V4GaC2 [Cmcm] was studied in r2SCAN+SOC, where its density of states N(E) averaged over approximately EF ± 0.4 eV equals 0.598 states/eV per atom.
Within r2SCAN, neutral indium on the nickel site (In_Ni) (site 1 of 2) in Ni₆InSn [P6̄m2] (periodic cell with 24 atoms) is found to have a density of states N(E) averaged over approximately EF ± 0.4 eV of 0.716 states/eV per atom.